Computed values

GaGeHSr (#156) | DFT (PBE) | calculated VBM–CBM gap 0.40 eV
FeSeTe (#31) | HSE06 hybrid DFT | calculated VBM–CBM gap 1.38 eV